Calculated properties

We ran r²SCAN on an extra Mg atom in amorphous La2O3 (charge +2, Fermi level at mid-gap, mean over cells' lowest sites) (remark: not checked against measurements; a learned potential made the glass; the glass settled further in some cells) and found that its E_sol (ref. bulk Mg) is -3.28 eV and its insertion energy relative to an isolated Mg atom is -4.99 eV.
When Sᵢ in Co [P6₃/mmc] (ferromagnetic, most stable site, S next to 7 Co, S taken from S2 gas) is calculated with PBEsol on rescaled RPBE geometries (remark: not checked against measurements), the solution energy E_sol excluding zero-point energy is 1.52 eV and the heat of solution with the ZPE correction calculated in RPBE is 1.57 eV.
We ran RPBE on r²SCAN geometries on Fe_Pt in Pt-Al compound PtAl₂ [Fm3̄m] (rich limits set by the pure elements or spontaneous vacancies, ignoring other compounds) (remark: not checked against measurements) and found that its Fe impurity formation energy in the Pt-rich limit, referenced to bulk Fe is 2.63 eV and its Fe impurity formation energy in the Al-rich limit, referenced to bulk Fe is -0.01 eV.
We ran optB86b-vdW on r²SCAN geometries on Sn on C's site in Ti2CN [I41/amd] (an ordered alloy) (remark: not checked against measurements) and found that its defect formation energy of dissolved Sn, carbon chemical potential from diamond, Sn from its bulk is 8.45 eV.